InScO$_3$ [R-3] was studied in hybrid DFT (HSE06), where its computed band gap equals 4.92 eV.

HfTiNbTc [F-43m] was studied in DFT (PBEsol), where its computed band gap equals 0.00 eV.

In the lab, Gd2Ti2O7 (Fd-3m) shows a band gap of 3.5 eV (cubic pyrochlore). Within hybrid DFT (HSE06), gadolinium titanate [Fd-3m] is found to have a computed band gap of 4.42 eV.

Within DFT (r2SCAN), a (11-22)-oriented Sc$_5$Ge$_3$ surface [P6$_3$/mcm] is found to have a vacuum work function of 3.52 eV.

a (001)-oriented PtSrH$_3$ surface [C2/c] was studied in r²SCAN+rVV10, where its E$_{vac}$ − E$_{VBM}$ equals 4.50 eV.

Within r²SCAN, from the Fermi surface, aluminum diboride [R-3m] is found to have a mean intraband plasma frequency of 7.78 eV.

Within r²SCAN+rVV10, Li4LuMgP3 [R3m] is found to have a formation energy of -1.02 eV per atom.

SrCu2Si [R-3m] was studied in DFT (r2SCAN), where its volume per atom equals 19.5 Å^3/atom.

Al$_4$HfC$_4$ [P6$_3$mc] was studied in DFT (r2SCAN), where its density ρ equals 5.28 g/cc, its E$_{hull}$ (compound itself excluded from the hull) equals 21 meV atom⁻¹ and its cohesion energy equals 6.09 eV per atom.

Within r²SCAN+rVV10, DyInI3Br [P-1] is found to have a density ρ of 5.12 g/cc and an E$_{hull}$ (compound itself excluded from the hull) of 56 meV atom⁻¹.

a (001)-oriented barium orthogermanate surface [P2$_1$/c] was studied in DFT (r2SCAN), where its E$_{vac}$ − E$_{VBM}$ equals 4.43 eV.

Th$_4$Pr$_3$N$_7$ [R3] was studied in DFT (r2SCAN), where its formation energy equals -1.69 eV per atom.

Within r²SCAN+rVV10, ordered AlSb$_{0.25}$As$_{0.75}$ [P-43m] is found to have a density ρ of 3.89 g/cc, an E$_{hull}$ (compound itself excluded from the hull) of 30 meV atom⁻¹ and a cohesion energy of 3.85 eV per atom.

Within DFT (r2SCAN), Sn$_4$O$_7$F [Imm2] is found to have a polarization-dependent reflectance difference (633 nm) of 3 points, a mean interband contribution to Im ε between 800 and 2500 nm of 0.3, a spectrally averaged (700–1350 nm) volume-normalised absorption of a small nanosphere in water of 37.6 μm² per μm³ and a spectrally averaged (400–700 nm) volume-normalised absorption of a small nanosphere in water of 2.5 μm² per μm³.

InGa3Se4 [P63mc] was studied in r²SCAN+rVV10, where its magnetic moment equals 0.00 Bohr magnetons per atom.

Within r²SCAN+rVV10, BeTa4Se4S4 [F-43m] is found to have a density ρ of 7.86 g/cc, an E$_{hull}$ (compound itself excluded from the hull) of 107 meV atom⁻¹, a cohesion energy of 5.60 eV per atom and a total density of states (TDOS) at E$_F$ of 0.36 per eV per atom.

Within DFT (r2SCAN), NbUO$_5$ [P2$_1$/c] is found to have a magnetic moment of 0.00 Bohr magnetons per atom.

Mn2SnS4 [Cmmm] was studied in DFT (r2SCAN), where its modulus of elasticity in shear equals 37 GPa and its Young modulus equals 91 GPa.

a (111)-oriented C-type lutetium oxide surface was studied in DFT (r2SCAN), where its E$_{surf}$ equals 1.17 J/m².

Within DFT (r2SCAN), Zr$_2$Sc$_3$N$_5$ [Immm] is found to have a volume per atom of 11.6 Å^3/atom.

Cu$_3$Bi$_2$AgO$_7$ [P2/m] was studied in hybrid DFT (HSE06), where its volume per atom equals 13.4 Å^3/atom.

BiRbSb [C2/m] was studied in hybrid DFT (HSE06), where its computed band gap equals 0.46 eV.

Ti$_3$C$_2$Se [P-3m1] was studied in DFT (PBEsol), where its formation energy equals -1.02 eV per atom.

Within hybrid DFT (HSE06), KCu2ScB2S6 [P-3] is found to have a volume per atom of 22.2 Å^3/atom.